Computed values

Zr₂InN (R3̄m), (112̄0) facet, d_slab = 9.8 Å
functional: DFT (PBEsol)
surface energy γ: 1.78 J m⁻²